- GaAl3As4 (P3m1): r²SCAN formation energy per atom -0.58 eV per atom
- Sc2SeP (R3m): r²SCAN intrinsic resistivity at 300 K 35.1 uOhm cm
- PtAu2Hg (Cmm2): r²SCAN length of lattice vector a 4.188 Å, b 4.211 Å, c-axis length 8.021 Å, ρ 18.54 g/cm³, ⟨dNN⟩ 2.855 Å, mean bond length at the Hg site for 12-fold coordination 2.951 Å
- rubidium hexafluorobromate (RbBrF6) (R-3m): r²SCAN+D3(BJ)-ATM static εr 6.4
- In2AlP2As (P-3m1): optB86b-vdW calculated Eg 0.00 eV
- HfAuGa (F-43m), (001) in-plane biaxial strain of +3%, no out-of-plane cell relaxation: PBEsol0 calculated Eg 1.29 eV
- LuInNb2O8 (Cm): r²SCAN atomic volume 14.5 A^3/atom
- CsY2TlSe4 (P-6m2), -1% uniaxial strain along [0001]: HSE06 calculated Eg 2.29 eV
- germanium disulfide (GeS2) (I-42d): r²SCAN lowest zone-centre optic mode frequency (negative when imaginary) 101.8 cm⁻¹, mean phonon thermal conductivity κph at a temperature of 300 K 7.180 W/m·K, κL perpendicular to c at 300 K 6.225 W/m·K, c-axis lattice thermal conductivity at 300 K 9.092 W/m·K, mean κ_lat of the monoisotopic crystal at T = 300 K 7.389 W/m·K
- Cu3Au-type MnNi3, uniaxial ε_[001] = +2%, ε⊥ = 0: LDA net magnetic moment μ 1.09 μB per atom [experimental value: unstrained MnNi3 (Cu3Au(L1_2) type, ordered, Pm-3m): saturation moment per atom 1.1 μB (extrapolated to 0 K, highest reported value)]
- Li2IrGa (F-43m): LDA D(E) averaged from about 0.2 eV below to about 0.2 eV above EF 0.290 states/eV per atom, average electron speed at the Fermi level 8.245 10⁵ m/s
- Rb3BAs2 (C2/c), at 3 GPa: PBEsol0 calculated Eg 2.98 eV